DFT results

Within HSE, tetragonal Bi2Ba5OTe in P4/mmm is found to have a bulk modulus of 33 GPa.